Calculated properties

* monoclinic ordered Cd0.5Zn0.5Te0.25S0.75 (Cm): SevenNet-0 (machine-learned potential) G_VRH 15.71 GPa, Young's modulus (Voigt–Reuss–Hill average) 42.85 GPa, Hill-averaged Poisson ratio 0.363, longitudinal acoustic velocity (polycrystalline average) 3.918 km/s, polycrystalline shear wave velocity 1.815 km/s, Debye temperature from elastic constants 207.6 K
* zinc aluminate spinel (Fd-3m), -2.25% strain along the [111] axis, no transverse cell relaxation: DFT (r2SCAN) computed smallest valence-to-conduction band gap at the same k-point 4.812 eV
* orthorhombic TaWMo4 (Cmmm): hybrid DFT (HSE06) atomic volume 15.8 A^3/atom
* tetragonal Hf4RhAg (P4/mmm): DFT (PBEsol) bulk modulus K 140 GPa
* hexagonal BaAuSn (P-6m2): DFT (r2SCAN) (remark: doubtful: it relaxed to a cell whose proportions differ from the given one's by over 8%; without LO-TO splitting) highest optical phonon frequency at Γ 137 cm-1
* Sr2AuBi (Fm-3m): DFT (PBEsol) (remark: without LO-TO splitting) highest optical phonon frequency at Γ 118 cm-1
* cubic ordered Mg0.75Hg0.25S (P-43m): GAM formation energy from the elements -0.79 eV/atom
* tetragonal ordered Mg0.5Hg0.5GeAs2 (I-4): BEEF-vdW computed E_gap 0.00 eV
* monoclinic tritin tetraoxide (P21/c), uniaxial strain ε = +1% along [001]: DFT-LDA atomic volume 15.7 A^3/atom
* tetragonal ordered IrGa0.5Al0.5 (P4/mmm): DFT (r2SCAN) atomic volume 13.6 A^3/atom
* hexagonal VZr2 (P6/mmm): r²SCAN+D3(BJ)-ATM average DOS within approximately ±0.2 eV of the Fermi level 0.742 states/eV per atom, Fermi-surface average of vF 3.254 10⁵ m/s, spin polarization near the Fermi level 40.28 %, highest spin magnetic moment among all atomic sites 2.015 μB
* tetragonal NbAu4 (I4/m), uniaxial strain ε = -2.4% along [001]: DFT (r2SCAN) lattice parameter a 6.479 angstrom, cell length c 4.136 angstrom, density ρ 16.85 g/cm³, mean distance to the closest neighbouring atom 2.859 angstrom, shortest Au–neighbor distance in the first coordination shell 2.854 angstrom, maximum distance from Au to its first-shell neighbors 2.978 angstrom
* tetragonal Sc2FePd (P4/mmm): MACE-MPA-0 (machine-learned potential) atomic volume 16.5 A^3/atom
* monoclinic ordered Rb0.5K0.5O (C2/c), uniaxial strain ε = +2.25% along [001]: DFT (PBEsol) (remark: without LO-TO splitting) highest optical phonon frequency at Γ 843 cm-1
* tetragonal BeHg3S4 (I-42m), (001) biaxial strain, ε = +0.5%: GW (G0W0 from r²SCAN) computed E_gap 1.31 eV
* tetragonal Ti2Ge (I4/mcm): hybrid DFT (HSE06) average DOS within approximately ±0.2 eV of the Fermi level 0.373 states/eV per atom
* RhNi2Mg3 (P4/mmm): PBEsol+DMFT computed E_gap 0.00 eV
* trigonal ordered Sn0.5Ge0.25Si0.25 (P3m1), (11-20) plane strained biaxially by +1.5%, remaining dimensions unchanged: mBEEF (remark: doubtful: the cell isn't fully relaxed) average DOS within approximately ±0.2 eV of the Fermi level 0.195 states/eV per atom, Fermi-surface average of vF 4.125 10⁵ m/s, elastic strain energy 4.470 meV per atom, avg. in-plane stress (+ = tension) 1.906 GPa
* LiRhSe2 (P-3m1): DFT-LDA (remark: doubtful: it includes the strain energy of another functional's geometry) formation energy from the elements -0.76 eV/atom
* tetragonal MgInAlSe4 (I-4): PET-OMat-S (machine-learned potential) lowest ω_opt(Γ) (< 0 if imaginary) 68.43 cm-1, average κL at 300 K 5.314 W/(m·K), 300 K lattice thermal conductivity (LTC) transverse to the c axis 4.633 W/(m·K), κL along the c axis at 300 K 6.676 W/(m·K), Tr(κL)/3 at 300 K with zero isotopic mass variance 5.417 W/(m·K)
* triclinic C2F6O3 (P-1), under an applied pressure of 1.5 GPa: DFT-LDA computed smallest valence-to-conduction band gap at the same k-point 4.641 eV
* monoclinic SrAs2 (P21/m): DFT (PBEsol) atomic volume 24.8 A^3/atom
* tetragonal ZrPtGe2 (P4/nmm): hybrid DFT (HSE06) formation energy from the elements -0.73 eV/atom
* Li2AuBr (Fm-3m): vdW-DF-cx formation energy from the elements -0.85 eV/atom
* monoclinic Au2CdSiSeS2Te (Cm): DFT (r2SCAN) atomic volume 24.9 A^3/atom
* orthorhombic HfCuGaAl (Pmmm): DFT (r2SCAN) (remark: without LO-TO splitting) highest optical phonon frequency at Γ 331 cm-1
* VPb2Br6 (C2/m): LDA+U (remark: doubtful) conduction-band effective mass 0.65 m₀
* triclinic ordered ZnGePSb0.5As0.5 (P1), (001) biaxial strain, ε = +1.6%: hybrid DFT (HSE06) atomic volume 23.1 A^3/atom
* monoclinic ordered CaIn1.5Ga0.5Te4 (Pm), (010) biaxial strain, ε = +2.4%: GW (G0W0 from r²SCAN) computed smallest valence-to-conduction band gap at the same k-point 1.975 eV
* Sr2PtAl (R3m), +2% uniaxial strain along [11-20]: DFT (r2SCAN) atomic volume 34.2 A^3/atom
* monoclinic Cu2Al2S3O (Pm): DFT (r2SCAN) largest normal-mode wavenumber at the simulation cell's Brillouin-zone center 550.5 cm-1
* orthorhombic V5Cu (Cmmm): r²SCAN+SOC atomic volume 13.0 A^3/atom